Calculated properties

PBE0-D3(BJ)//ωB97X-D3(BJ) gives the electron-attachment-induced cleavage of vapor-phase MoCl<sub>2</sub>(CO)<sub>2</sub> into neutral MoCl(CO)<sub>2</sub> and the atomic chlorine anion (remark: not checked against measurements; a ground state's spin is unsure) a 0 K thermochemical limit for the reaction of 0.50 eV.
HSE06 on r2SCAN geometries gives a Ga atom (bonded to 5 O; 3.41 Å from the defect) at interstitial H (charge -1; as H on metal; nearest metals In at 2.0 Å, In at 2.0 Å, In at 2.5 Å, In at 3.0 Å and Zn at 3.1 Å) in amorphous In-Ga-Zn oxide (In:Ga:Zn = 10:1:1) (remark: such values missed their lab check; a learned potential made the glass; usually not the lowest form at this charge) a gallium-71 quadrupolar coupling C_Q of 12.6 MHz.
RPBE + transition-state theory with a kT/h prefactor predicts that an Al DB with three N back bonds near the Si<sub>3</sub>N<sub>4</sub>/Al<sub>0.25</sub>Ga<sub>0.75</sub>N interfaces on the polar faces (0.7 Å into the Al0.25Ga0.75N from interface 1, the metal face, (0001), of Al0.25Ga0.75N against Si3N4, total charge 0, reaction: among the atoms of Al-H + HF, a step that breaks Al-H and N-H and forms H-H) (remark: one path at one site in one model; a more direct path may be much lower; not checked against measurements) has a zero-point-corrected log10 of the reverse reaction rate in s⁻¹ at 125 °C of 8.2 and a zero-point-corrected log10 of the reverse reaction rate in s⁻¹ at 400 °C of 10.4.
r2SCAN ΔSCF on r2SCAN+rVV10 geometries predicts that a Si atom (bonded to 2 H and I, and to O of the surface) of intact adsorbed SiH2I2 on Al<sub>2</sub>O<sub>3</sub> (amorphous, 7.2 surface OH per nm²) (surface concentration Γ = 0.90 nm⁻²) (remark: not checked against measurements; one small patch, and a learned potential made the glass; the surface is metastable, as it has a lower form; partly dissociated, with a bond stretched by over 18%; a bond of the surface opens) has a Si 2p3/2 core-level shift (CLS) referenced to Si with 2 H and 2 I neighbors in the free SiH<sub>2</sub>I<sub>2</sub> molecule of -0.85 eV, a ΔE<sub>B</sub>(Si 2p3/2), initial-state part (vs. Si bound to 2 H and 2 I in gas-phase SiH<sub>2</sub>I<sub>2</sub>) of -0.09 eV and a Si 2p3/2 final-state shift with respect to Si bonded to 2 H and 2 I in the free SiH<sub>2</sub>I<sub>2</sub> molecule of -0.76 eV.
r2SCAN+rVV10 gives rutile-phase TiO<sub>2</sub> containing 2 Ga in place of Ti and 1 vacant O site per 8 formula units (film orientation: (001), biaxial strain: -2%, space group: Cm, configuration: lowest in energy found) (remark: not checked against measurements) an E(strained) − E(stress-free) of 25.6 meV per formula unit and a mean of the two in-plane principal stresses (tension taken as positive) of -6.8 GPa.
DFT (r2SCAN) gives the Al (fcc) Σ67(337)[1-10] STGB (remark: not checked against measurements; a lower structure may exist; may depend on the cell's size) a Griffith work of fracture to the crystal's plain, relaxed surfaces of 1.66 J/m².
DFT (PBEsol) predicts that Zr segregated to the coincidence interface between Cu(111) and Ru(0001) (1 solute per 0.72 nm², 13:12 surface unit cell match, twist angle 16.1°, Ru strain -2.7% and -2.7%) (remark: not checked against measurements; an idealized interface, with no sites tried inside the Ru) has a segregation energy at the preferred site with respect to the substitutional position in bulk Cu (negative = exothermic) of -1.09 eV.
r2SCAN molecular dynamics gives one impact of a neutral 25 eV Ar atom on slab of Si<sub>0.5</sub>Ge<sub>0.5</sub>(100)-(2×1) with one Cl at each end of every surface dimer (incident along the normal, on a line that passes 1.58 Å from Cl 1.9 Å above the top and 1.82 Å from Si 2.5 Å below the top, slab at 0 K) (remark: not checked against measurements; the total energy wasn't well conserved; one trajectory, not a mean) a kinetic energy of the scattered Ar of 3.44 eV and a kinetic energy of reflected argon normalised to its impact energy (E/E<sub>0</sub>) of 13.8 %.
DFT (PBEsol) predicts that Sb on Ti's site in C54 TiSi2 (space group Fddd) (remark: not checked against measurements) has a lowest eigenvalue of the elastic dipole tensor (positive for lattice expansion) of 6.4 eV, a median of the three elastic dipole tensor eigenvalues (positive when the crystal tends to expand) of 9.3 eV and an elastic dipole tensor, max. principal value (> 0 for expansion) of 20.6 eV.
optB88-vdW//r2SCAN+rVV10 gives the reaction O-H* + Mo(MeCp)(CO)2(NO) → O-Mo(CO)2(NO)* + MeCpH (Mo(MeCp)(CO)2(NO) = dicarbonyl(methylcyclopentadienyl)(nitrosyl)molybdenum) on a-TiO<sub>2</sub> with an OH site density of 4.1 sites/nm² (1.46 nm² supercell) (remark: r2SCAN+rVV10 missed its lab check on barriers; one patch of a glass that a learned potential made) an E<sub>TS</sub> − E<sub>IS</sub>, with the adsorbed state as initial state (IS) of 1.02 eV and a transition-state energy relative to the separated reactants of -0.10 eV.
PBEsol + Landauer transport gives the fcc-Cu(111)/bcc-Mo(110) (7 ML)/fcc-Cu(111) junction (written from the bottom layer up, lattice-matched with 10:8:10 surface cells, strains up to 1.1%, close-packed rows misoriented by 6° at the lower interface and 6° at the upper, upper lead in the same crystal orientation as the lower) (remark: the same calculation in r2SCAN missed its lab check on sharp joins of pure metals; an idealized interface) a specific resistance of 1.96 fΩ m², an electron reflection coefficient R (mean) of 68.6 % and an areal Landauer conductance of 0.3496 ×10¹⁵ S/m².
scalar-relativistic Hartree-Fock predicts that an isolated pair of neutral Ge and Mo atoms (lowest electronic state found, relative to the separate atoms) (remark: not checked against measurements) has a two-body interaction energy at 0.3 Å separation of 8517.5 eV, a two-body interaction energy at 0.35 Å separation of 5735.0 eV, a two-body interaction energy at 0.4 Å separation of 3966.9 eV, a two-body interaction energy at 0.45 Å separation of 2853.2 eV, a two-body interaction energy at 0.5 Å separation of 2109.5 eV and a two-body interaction energy at 0.6 Å separation of 1109.9 eV.
DFT (r2SCAN) gives As on Si's site next to a vacancy of Si in diamond cubic Si (space group Fd-3m) (net spin 0 μB at charge +1 and 1 μB at charge 0) (remark: such values missed their lab check) a ΔE<sub>rel</sub> at q = +1, initial geometry q = 0 of 0.11 eV, a Huang–Rhys factor for lattice relaxation after the charge-state change 0 → +1, evaluated in charge state +1 of 9.3, an accepting-mode phonon energy ħΩ for charge state +1, along the +1/0 configuration coordinate of 12 meV, a ΔE<sub>rel</sub> at q = 0, initial geometry q = +1 of 0.15 eV, a Huang–Rhys factor for lattice relaxation after the charge-state change +1 → 0, evaluated in charge state 0 of 12 and an accepting-mode phonon energy ħΩ for charge state 0, along the +1/0 configuration coordinate of 13 meV.
DFT (PBEsol) predicts that B3 (zinc blende) Al<sub>0.67</sub>Sc<sub>0.33</sub>N containing 18.8 at.% substitutional Zn (cation-site basis) and 6.25% compensating V_N (N-site basis) (σ = 0, single SQS configuration, Al<sub>23</sub>Sc<sub>16</sub>Zn<sub>9</sub>N<sub>45</sub>) (remark: not checked against measurements) has a lattice constant a of 4.596 Å.
LAK on r2SCAN geometries gives an O atom (bonded to 1 In, 1 Ga and 1 Zn; to 2 In and 1 Zn without the defect; 1.87 Å from the defect) at interstitial H (charge -1; as a hydroxyl; nearest metals Zn at 2.3 Å, Zn at 2.6 Å, Zn at 2.6 Å, In at 2.7 Å and Zn at 2.9 Å) in amorphous InGaZnO<sub>4</sub> generated with a cooling rate of 3 K/ps (remark: such values missed their lab check; a learned potential made the glass; metals trap two of the electrons, and in HSE06 such forms are almost never as stable as charge +1; includes a lasting rearrangement of the glass) a ¹⁷O QCC (C_Q) of 2.46 MHz.
r2SCAN-D4//PBE0-D3(BJ) gives the gas-phase reaction Ir(allyl)(cod) → Ir(cod) + allyl (cod: 1,5-cyclooctadiene) (remark: not checked against measurements) a bond dissociation enthalpy (BDE) at 298 K of 364.4 kJ mol⁻¹.